compound	symmetry	case	theory	remark	result
beta-Si$_3$N$_4$	-	Si-site Hf next to a N vacancy, N site in a shell of 3 Si, mean radius 1.74 Å, charge states -1 and -2 with net moments of 0 μB and 1 μB respectively, the -1 state being metastable	DD-r2SCAN	such values missed their lab check	PL band width W(0 K) for electron capture by the -1 state 0.50 eV; emission FWHM at 0 K for hole capture in charge state -2 0.51 eV
4H-SiC	-	antisite C on the Si sublattice next to C-site F, on h-site Si and k-site C, then h-site C and h-site Si after taking an electron, spin moment 1 μB for charge -2 and 0 μB for charge -3, metastable state at charge -3	DD-r2SCAN	one charge is never the lowest (negative U); such values missed their lab check	emission FWHM at 0 K for hole capture in charge state -3 0.35 eV
monoclinic Ga$_2$O$_3$	-	Ga-site Ca next to an O vacancy, with the Ga site 4-coordinated by O (⟨d⟩ = 1.84 Å) and the O site 3-coordinated by Ga (⟨d⟩ = 1.91 Å), net spin moment 2 μ_B at q = +3, 1 μ_B at q = +2	DD-r2SCAN	such values missed their lab check	PL band width W(0 K) for electron capture by the +3 state 0.59 eV
cubic C	Fd-3m	interstitial B atom, M$_{tot}$ = 0 μ_B at q = -1, M$_{tot}$ = 1 μ_B at q = -2, metastable state at q = -1	r2SCAN	the same atoms are lower as another defect; one charge would lose its carrier to a band; such values missed their lab check	emission FWHM at 0 K for hole capture in charge state -2 0.27 eV
h-BN	P63/mmc	C on N's site, net spin 1 μB at charge 0 and 0 μB at charge -1	DD-r2SCAN	such values missed their lab check	PL band width W(0 K) for electron capture by the 0 state 0.59 eV; emission FWHM at 0 K for hole capture in charge state -1 0.60 eV
wurtzite ZnO	P6$_3$mc	Zn-site Ga next to a Zn vacancy, total spin moment of 2 μB in the +1 charge state and 1 μB in the 0 charge state	HISS	such values missed their lab check	PL band width W(0 K) for electron capture by the +1 state 0.48 eV
rutile SnO2	P42/mnm	Co on Sn's site, net spin 2 μB at charge +1 and 1 μB at charge 0	HISS	the spin is unsure; a lower electronic state was found; such values missed their lab check	PL band width W(0 K) for electron capture by the +1 state 0.52 eV
HfZrO$_4$	Pc	Hf-site Ti, total spin moment of 0 μB in the 0 charge state and 1 μB in the -1 charge state	HSE06	such values missed their lab check	PL band width W(0 K) for electron capture by the 0 state 0.57 eV
hexagonal La$_2$O$_3$	-	La-site C, M$_{tot}$ = 1 μ_B at q = 0, M$_{tot}$ = 0 μ_B at q = -1, metastable state at q = 0	DD-r2SCAN	it has rearranged away from the named sites; one charge is never the lowest (negative U); one vibration describes it poorly; the host also self-traps holes; such values missed their lab check	emission FWHM at 0 K for hole capture in charge state -1 0.58 eV
theta-Al$_2$O$_3$	-	Al vacancy, Al site in a shell of 4 O, mean radius 1.77 Å, charge states -1 and -2 with net moments of 2 μB and 1 μB respectively, the -1 state being metastable	HISS	such values missed their lab check	PL band width W(0 K) for electron capture by the -1 state 0.82 eV
rutile TiO$_2$	-	Ti-site Re, total spin moment of 0 μB in the +3 charge state and 1 μB in the +2 charge state	HSE06	depends on the cell's size; the host also self-traps holes; such values missed their lab check	emission FWHM at 0 K for hole capture in charge state +2 0.56 eV
monoclinic HfO$_2$	-	O vacancy next to an interstitial H atom, O site in a shell of 4 Hf, mean radius 2.20 Å, charge states 0 and -1 with net moments of 1 μB and 0 μB respectively, the 0 state being metastable	r2SCAN	one charge is never the lowest (negative U); one vibration describes it poorly; the host also self-traps holes; such values missed their lab check	emission FWHM at 0 K for hole capture in charge state -1 0.47 eV